First-principles data

r²SCAN+rVV10 predicts that the reaction [C2H5O]* + MoCl5 → Cl* + [C2H5O]MoCl4 at a full inhibitor layer of ethanol (bound by EtOH + OH* → C2H5O* + H2O; 3.4 per nm²) on amorphous SiO₂ with 4.1 OH per 100 Å² of surface (1.45 nm² supercell) (remark: not checked against measurements; one patch of a glass that a learned potential made; the slab has a lower form) has a TS energy relative to separated reactants of 0.41 eV, an energy barrier with respect to the adsorbed state of 1.03 eV, a reaction energy from the separated reactants to the adsorbed products of -0.78 eV and a reaction energy from the separated reactants to the separated products of -0.01 eV.
HSE06-D3(BJ)//r²SCAN+rVV10 gives the reaction [C2H3O2]* + AlMe3 → Me* + [C2H3O2]AlMe2* (AlMe3 = trimethylaluminium) at a full inhibitor layer of acetic acid (bound by AcOH + OH* → C2H3O2* + H2O; 5.4 per nm²), less one molecule per cell, on amorphous Al₂O₃ with 7.2 OH per 100 Å² of surface (1.11 nm² supercell) (remark: not checked against measurements; one patch of a glass that a learned potential made; the reference layer relaxed to a lower form; the slab has a lower form) a TS energy relative to separated reactants of 0.50 eV and an energy barrier with respect to the adsorbed state of 1.98 eV.